Computed values

HSE06 + Boltzmann transport with a constant mean free path run on C40 niobium digermanide, geometry optimized at the r²SCAN level (remark: not checked against measurements) finished: transverse orbital magnetoresistance Δρ/ρ at Bλ = 100 T nm (averaged over three axes) = 1.2 %, transverse orbital magnetoresistance Δρ/ρ at Bλ = 1000 T nm (averaged over three axes) = 40 %, orbital magnetoresistance with field parallel to current (average of three axes, B times mean free path = 100 T nm) = 0.64 %, orbital magnetoresistance with field parallel to current (average of three axes, B times mean free path = 1000 T nm) = 18 %
r2SCAN + Boltzmann transport with a constant mean free path run on ZrGa2 in Cmmm, no. 65, r2SCAN-optimized geometry with lattice parameters a < c < b (remark: not checked against measurements) finished: transverse orbital magnetoresistance Δρ/ρ at Bλ = 100 T nm (averaged over three axes) = 2.3 %, transverse orbital magnetoresistance Δρ/ρ at Bλ = 1000 T nm (averaged over three axes) = 54 %, orbital magnetoresistance with field parallel to current (average of three axes, B times mean free path = 100 T nm) = 1.0 %, orbital magnetoresistance with field parallel to current (average of three axes, B times mean free path = 1000 T nm) = 18 %